* L12 ZrIr3 (space group Pm-3m): r2SCAN enthalpy of formation -0.80 eV per atom
* DyCuIn2Te3 (space group R3m): r2SCAN enthalpy of formation -0.69 eV per atom
* MoFeP2 (space group P63/mmc), without spin polarization: r2SCAN enthalpy of formation -0.48 eV per atom
* Cr2Be3B (space group P63/mmc): r2SCAN enthalpy of formation -0.22 eV per atom
* Ca2PtSiI (space group R3m): r2SCAN enthalpy of formation -1.30 eV per atom
* CaPb3Cl4F4 (space group P4mm): r2SCAN enthalpy of formation -2.40 eV per atom
* Mg2NiH4 (space group I41/a): r2SCAN enthalpy of formation -0.27 eV per atom
* Ba2Mn2SbAsF2 (space group P4/nmm): r2SCAN enthalpy of formation -2.15 eV per atom